Computed values

formula	space group	system	theory	remark	ε_trans (⊥ load, ⊥ [11-20]) at ε_axial = +1% [%]	ε_trans (⊥ load, ⊥ [11-20]) at ε_axial = +2.5% [%]	ε_trans (⊥ load, ⊥ [11-20]) at ε_axial = +3.1% [%]
aluminium nitride	P6_3mc	ordered alloy with C substituting for 1 of 8 N atoms, wurtzite structure, neutral Al8N7C cell of symmetry Cm, in tension along [0001], other stresses relaxed	r2SCAN meta-GGA	the cell distorts with no load, and only one orientation of that was followed	-0.4	-0.9	-1.1